Computed values

Crystal, Symmetry, System, Theory, Remark, Result
orthorhombic InSn, Pmmn, "Zn_In, 25% Zn", WC, -, "near-Fermi-level density of states (DOS, window half-width ≈ 0.4 eV) 0.474 states/eV per atom"
trigonal Co₂PtTe₆, P3̄1m, -, r²SCAN, -, "near-Fermi-level density of states (DOS, window half-width ≈ 0.2 eV) 0.456 states/eV per atom"
tetragonal KAg₂VO₄, I4̄2m, "(100) slab, 11.6 Å film", r²SCAN, -, E_vac − E_VBM 5.45 eV
MgY3Sc3Se8, R-3m, "neutral Se vacancy (5-fold site), 30-atom cell", r²SCAN, -, "near-Fermi-level density of states (DOS, window half-width ≈ 0.4 eV) 0.320 states/eV per atom"
hexagonal MnPtGe, P6̄m2, "(112̄0) slab, 6.4 Å film", MS-B86bl, -, net spin moment 1.34 μB per atom
orthorhombic Ti₄NiAgAl₆, Imm2, "neutral Ni_Al (site 4 of 6), 24-atom cell", r²SCAN, -, "near-Fermi-level density of states (DOS, window half-width ≈ 0.4 eV) 0.699 states/eV per atom"
orthorhombic CuInS₂ (copper indium sulfide), Pnma, "(100) slab, 12.8 Å film", r²SCAN, -, E_surf 0.38 J/m²
tetragonal Ta₃Ni₄, I4/mmm, -, HSE06, -, calculated band gap 0.00 eV
orthorhombic TiNbMoCo, Imm2, "(010) slab, 4.3 Å film", AM05, doubtful: it includes the strain energy of another functional's geometry, E_surf 2.32 J/m²
monoclinic LaPdGa₂Si, C2, "In_Si, 1 in 5", HSE06, -, ΔE_sub 0.43 eV
tetragonal TaCoCuAl, P4mm, "(110) slab, 8.0 Å film", HSE06, doubtful: it includes the strain energy of another functional's geometry, E_surf 2.03 J/m²
monoclinic In₅GaSb₆, C2, "(100) slab, 6.8 Å film", TM, -, electron affinity (EA) 4.32 eV
tetragonal WFeCo₂, P4/mmm, "Mo_W, 1 in 8", HSE06, -, "near-Fermi-level density of states (DOS, window half-width ≈ 0.4 eV) 0.293 states/eV per atom"
strontium tetraborate, #31, "substitutional zinc on the boron site (site 2 of 2), 1 in every 16 substituted", HSE06, -, ΔE_sub 6.28 eV
tetragonal LaOs₂Cu₂C, P4/mmm, -, PET-MAD-S 1.6 (machine-learned potential), -, V/N 15.5 Å³/atom
Zr2B, C2/m, -, SevenNet-l3i5 (machine-learned potential), -, modulus of rigidity (Hill average) 51.07 GPa; isotropic Young's modulus in the Voigt–Reuss–Hill (VRH) scheme 134.4 GPa; ν_VRH 0.317; longitudinal acoustic velocity (polycrystalline average) 5.525 km/s; v_t (polycrystal) 2.863 km/s; θ_D^el 369.8 K